Simulation summary

| crystal | space group | case | method | remark | result |
|---|---|---|---|---|---|
| decomposition of adsorbed SiIOC(CH₃)(CHC(CH₃)(O)) to adsorbed SiOC(CH₃)(CHC(CH₃)(O)) and an adsorbed iodine atom on the silicon-terminated (011) surface of PtSi (indexed with b < a < c) | - | - | RPBE//rev-vdW-DF2 | - | forward barrier E_a,fwd, referenced to the adsorbed reactant 0.42 eV |
| wurtzite AlN with a Sc cation site fraction of 33.3% and every dopant column along c fully occupied | - | Al₃₂Sc₁₆N₄₈ cell relaxed to zero stress, spatially uniform P reversal passing through the layered hexagonal configuration | LDA | the same calculation in r2SCAN+rVV10 missed its lab check; real films switch at far lower fields | intrinsic coercive field from the maximum slope of the switching path, forward 11.5 MV/cm; intrinsic switching field from the maximum slope of the energy path, backward 11.5 MV/cm |
| α-cristobalite SiO₂(101) surface with 2.4 OSi(CH3)3 and 2.4 OH groups per nm² | - | surface O atom (bonded to Si, and to Hf of the adsorbate; 3.3 Å below the adsorbate-free surface's top heavy atom) beside the adsorbed product of the step O-H* + HfCl4 → O-HfCl3* + HCl, surface coverage 0.61 nm⁻² | HSE06 ΔSCF on r²SCAN+rVV10 geometries | its lab check passed, but had no case like this; one of several forms of this termination; the product may have lower forms | E_B(O 1s) (adsorbate-free surface E_vac = 0, calibrated to one experimental line) 536.81 eV; XPS chemical shift of O 1s from the substrate component -0.42 eV |
| reaction SiF* → F* + Si* on Si/Ti-terminated C54-TiSi2(131) (axes a < b < c) | - | - | optB88-vdW//rev-vdW-DF2 | the same calculation in rev-vdW-DF2 missed its lab check; the saddle is mainly another motion than the bond's breaking | forward barrier E_a,fwd, referenced to the adsorbed reactant 0.11 eV |
| amorphous In-Ga-O with In:Ga = 3:1 | - | In atom (bonded to 6 O; 3.54 Å from the defect) at interstitial H (charge -1; as a hydroxyl; nearest metals In at 2.6 Å, In at 2.6 Å, In at 2.7 Å, Ga at 2.8 Å and Ga at 2.9 Å) | r²SCAN | not checked against measurements; a learned potential made the glass; it may ionize in a larger cell; metals trap two of the electrons, and in HSE06 such forms are almost never as stable as charge +1; without the cell's charged background, about 0.2 eV higher per unit of positive charge; with the core hole its sign may differ | In 1s XPS binding energy shift (initial-state approximation) referenced to the mean of all In sites in the defect-free film 0.41 eV; change in the atom's initial-state In 1s binding energy on introducing the defect 0.23 eV |
| 4H-carborundum | - | N-H pair (Nᵢ–Hᵢ), 4H polytype, charge 0, Cs symmetry, local vibrational mode: the 5th highest of 8 | r²SCAN | - | fraction of the mode's kinetic energy localized on the defect's N atom 0.68; fraction of the mode's kinetic energy on a Si atom 1.69 Å from the defect's N atom (larger fraction of 2 such atoms) 0.11; fraction of the mode's kinetic energy on a Si atom 1.69 Å from the defect's N atom (smaller fraction of 2 such atoms) 0.07; fraction of the mode's kinetic energy localized on the defect's H atom 0.05; fractional contribution to the mode kinetic energy from a C neighbour 1.09 Å away from the H of the defect 0.04; angle between the c axis and the displacement of the defect N atom 22 degrees |
| B20 cobalt monosilicide | No. 198 | In on the Co site (In_Co) | r²SCAN | not checked against measurements | V_rel 14.3 Å³; biaxial strain coefficient of the formation energy, (001) plane, tensile strain positive -271 meV/%; dE_f/dε (uniaxial stress ∥ [100], tensile ε > 0) -98 meV/% |
| SnHBr₂ + H⁺ + 2e⁻ channel in the electron ionization of gas-phase SnH₂Br₂ | - | - | ωB97M-V//ωB97X-D3(BJ) | not checked against measurements | thermodynamic threshold energy at 0 K 16.43 eV |
| reaction Al(C2H5)(Cp)* → Al(C2H5)* + (Cp)* on Al-terminated RuAl(100) | - | - | harmonic transition-state theory on r²SCAN+rVV10//rev-vdW-DF2 | the same calculation in rev-vdW-DF2 missed its lab check on barriers; the barrier may be too low, as DFT didn't follow the whole path | log10 of the forward rate coefficient in s⁻¹ at 200 °C -1.6; log10 of the forward rate coefficient in s⁻¹ at 300 °C 1.0; log10 of the forward rate coefficient in s⁻¹ at 400 °C 2.8; log10 k_b (s⁻¹ per site, unit coverages) at 300 °C 4.1 |
| amorphous In-Ga-Zn oxide (In:Ga:Zn = 1:2:1) | - | In atom (bonded to 6 O; 2.85 Å from the defect) at interstitial H (charge -1; as H on metal; nearest metals Zn at 1.6 Å, In at 1.9 Å, Ga at 2.8 Å, In at 2.9 Å and In at 2.9 Å) | HSE06 on r²SCAN geometries | such values missed their lab check, which had only other elements; a learned potential made the glass; usually not the lowest form at this charge | C_Q(¹¹⁵In) 156 MHz |
| gas-phase dissociative ionization e⁻ + Ir(thd)(CO)2 → Ir(thd)(CO) + CO⁺ + 2 e⁻ | - | thd: 2,2,6,6-tetramethyl-3,5-heptanedionato | B2GP-PLYP-D3(BJ)//ωB97X-D3(BJ) | not checked against measurements | thermodynamic threshold energy at 0 K 17.20 eV |
| hydroxylated monoclinic HfO2(-111), with 2.3 terminal OH and 2.3 bridging OH per nm² | - | band of the bend of OH bonded to two Hf (the higher in wavenumber of 2 such; one mode per cell) at the reacting site before the step OH* + aniline → NHPh* + H2O, 1.3 nm² cell | rev-vdW-DF2 | such values missed their lab check in r2SCAN+rVV10 | harmonic normal-mode frequency 1080 cm⁻¹ |
| H-covered Ru(0001) (θ = 1 ML, fcc sites) | - | C atom (in C4H9O; bonded to 2 H, O and C) of reacted butanal (turned into C4H9O (with H from the slab, on Ru)), surface coverage 0.99 nm⁻² | PBEsol ΔSCF on r²SCAN+rVV10 geometries | not checked against measurements; other products may be lower | core-level C 1s binding-energy shift (relative to C bonded to H, O and C in gaseous butanal, after adding the adsorbate-free surface's work function) -2.68 eV |
| Al₄Ca | No. 139 | r2SCAN-optimized geometry | LAK | - | a-axis ρ₀λ figure of merit in the constant-mean-free-path approximation 15.8 ×10⁻¹⁶ Ω m²; product of bulk resistivity and electron mean free path for current along c, with constant mean free path 38.1 ×10⁻¹⁶ Ω m²; resistivity × mean free path (constant MFP, based on direction-averaged conductivity) 19.6 ×10⁻¹⁶ Ω m² |
| (110)-oriented silicon with hydrogen surface termination outside the reaction site | - | band of the Si-H stretch of SiH bonded to three Si (one mode per cell) at the reacting site before the step SbH3(g) → SbH2* + H* (at two bonded surface atoms (bare Si and bare Si)), lateral cell size 1.3 nm² | rev-vdW-DF2 | - | harmonic normal-mode frequency 2082 cm⁻¹ |
| gas-phase dissociative ionization e⁻ + SeHPh → SePh⁺ + H + 2 e⁻ | - | - | CCSD(T)//ωB97X-D3(BJ) | not checked against measurements | thermodynamic threshold energy at 0 K 11.38 eV |
| surface reaction cyclo[CH₂CH₂CH₂CH₂CH]* → cyclo[CH₂CH₂CH₂CHCH]* + H* on a δ-Ni₂Si(100) surface terminated by Ni (axes chosen so that b < a < c) | - | - | harmonic transition-state theory on optB88-vdW//rev-vdW-DF2 | the same calculation in rev-vdW-DF2 missed its lab check on barriers | log10 of the forward rate coefficient in s⁻¹ at 200 °C 12.8; log10 of the forward rate coefficient in s⁻¹ at 300 °C 12.9; log10 of the forward rate coefficient in s⁻¹ at 400 °C 12.9; log10 k_b (s⁻¹ per site, unit coverages) at 300 °C 8.8 |
| As + Y system (two neutral atoms in free space) | - | most stable electronic state found, E = 0 for the dissociated atoms | scalar-relativistic LDA | not checked against measurements | interaction energy at a separation of 0.7 Å 620.6 eV; interaction energy at a separation of 0.8 Å 374.9 eV; interaction energy at a separation of 0.9 Å 238.6 eV; interaction energy at a separation of 1 Å 156.0 eV; interaction energy at a separation of 1.1 Å 102.7 eV; interaction energy at a separation of 1.2 Å 67.41 eV |
| gas-phase dissociative electron attachment e⁻ + AcOEt → CH3CH2OCO + CH3⁻ | - | parent molecule: ethyl acetate | PBE0-D3(BJ)//ωB97X-D3(BJ) | not checked against measurements | thermodynamic threshold energy at 0 K 3.99 eV |
| Al(C₂H₅)₂Cl on the Al/Ni-terminated (110) surface of NiAl | - | - | rev-vdW-DF2 | this method missed its lab check | adsorbate binding energy (negative = attractive) -1.34 eV; formation energy w.r.t. Al(s) + CH₄(g) + HCl(g) + H₂(g) 0.39 eV |
| near-interfacial V_O in an amorphous HfO₂/In₃GaZn₂O₈ bilayer, both layers amorphous | - | 2.8 Å into the amorphous In3GaZn2O8 from interface 2, total charge +2, reaction: H in the O vacancy + H on a nearby anion → the vacancy + H2 | r²SCAN | one path at one site in one model; the reactants have a lower arrangement; not checked against measurements | E_a (forward) 0.54 eV; reaction energy 0.47 eV |
| gaseous GeMe(iPr) | - | name: isopropyl(methyl)germanium | ωB97M-V//ωB97X-D3(BJ) | not checked against measurements | adiabatic ionization potential 7.53 eV |
| bare monoclinic ZrO2(-111) | - | F atom (in C4F4; bonded to C; F-C 1.35 Å; one of 2 alike) of reacted hexafluorobutadiene (split into C4F4 (on O and Zr) and 2 × F (on Zr)), coverage 0.75 per nm² | HSE06 ΔSCF on r²SCAN+rVV10 geometries | not checked against measurements; other products may be lower | F 1s CLS (ref. F bonded to C in C₄F₆ gas, heavy-neighbour distance 1.35 Å) -1.64 eV |
| wurtzite AlN with 16.7% B on the cation sublattice | - | (0001) film, in-plane biaxial strain -3%, a single quasi-random Al₄₀B₈N₄₈ configuration, best (lowest) unconstrained path found for reversing P in 48 f.u. | HSE06 on r²SCAN+rVV10 geometries | not checked against measurements | switching barrier E_b 80.0 meV per formula unit |
| Mg₃Pt₂Al | No. 227 | r2SCAN-optimized geometry | HSE06 + Boltzmann transport with a constant mean free path | not checked against measurements | orbital contribution to the transverse MR ratio (3-axis avg., B·λ = 100 T·nm) 4.6 %; orbital contribution to the transverse MR ratio (3-axis avg., B·λ = 1000 T·nm) 77 %; longitudinal orbital MR (three-axis average, field × mean free path = 100 T nm) 1.9 %; longitudinal orbital MR (three-axis average, field × mean free path = 1000 T nm) 21 % |
| gaseous MoO2ClI | - | name: chloroiododioxomolybdenum | ωB97X-D3(BJ) | - | E_ZPE 0.246 eV; harmonic frequency of the softest vibrational mode 93 cm⁻¹; largest harmonic wavenumber 1108 cm⁻¹ |
| gas-phase reaction Te(iPr)2 + HF → Te(iPr)F + C3H8 | - | - | transition-state theory on ωB97M-V//PBE0-D3(BJ) | not checked against measurements; the barrier from the reactants' complex may be much higher | log10(k_obs/s⁻¹) under pseudo-first-order conditions, 100 Pa co-reactant, 200 °C -19.8; log10(k_obs/s⁻¹) under pseudo-first-order conditions, 100 Pa co-reactant, 300 °C -15.8; log10(k_obs/s⁻¹) under pseudo-first-order conditions, 100 Pa co-reactant, 400 °C -12.9 |
| interstitial H near the interface of pseudomorphic Si0.5Ge0.5 on Si(001) | - | 7.4 Å into the Si0.5Ge0.5 from interface 1, bonded to 1 Ge + 1 Si at charge +1, bonded to 1 Si at charge -1 | HSE | one site in one model; a metastable level; this method missed its lab check; includes rebonding | vertical trap level above E_V of Si₀.₅Ge₀.₅, charge state +1 → 0 0.58 eV; structural relaxation energy after vertical charging, q = +1 to q = 0 0.06 eV; configuration coordinate displacement ΔQ for the +1/0 transition 6.0 amu^½ Å |
| anatase polymorph of TiO₂ | - | film with +0.5% equibiaxial strain in the (001) plane, I41/amd symmetry, undistorted anatase axes ordered a ≤ b | GGA-PBEsol | the same calculation in PBEsol on the r2SCAN+rVV10 structure missed its lab check | ε_∞,aa 6.87; bb component of the electronic dielectric tensor 6.87; ε_∞ along c 6.31 |
| amorphous InGaZnO4 | - | H atom (of a hydroxyl; nearest O at 0.987 and 1.77 Å; its O has Ga at 1.89 Å (which has 4 O), In at 2.25 Å (6 O)) at interstitial H (charge -1; as a hydroxyl; nearest metals Ga at 2.5 Å, Ga at 2.7 Å, In at 2.8 Å, Ga at 3.2 Å and Zn at 3.2 Å) | r²SCAN | such values missed their lab check, which had only other elements; a learned potential made the glass; it may ionize in a larger cell; metals trap two of the electrons, and in HSE06 such forms are almost never as stable as charge +1; includes a lasting rearrangement of the glass | ²H QCC (C_Q) 0.227 MHz; η_Q 0.06 |
| ZnMe2 adsorbed on bare Cu(111) | - | coverage 1.14 per nm², reacted: split into ZnCH3 (on Cu) and CH3 (on Cu), 1 Zn-C bond opened | vdW-DF2 | - | shortest adsorbate–surface C–Cu distance 2.04 angstrom |
| O diffusion along the Σ13 (431)[-111] symmetric tilt grain boundary in bcc Mo | - | - | RPBE | the same calculation in r2SCAN missed its lab check; the saddle lies below the minimum in this method, so it's no true barrier | minimum activation energy over directions, referenced to bulk diffusion 0.82 eV; activation energy of the triple product sδD_gb minus that of bulk diffusion (easiest direction) -1.34 eV |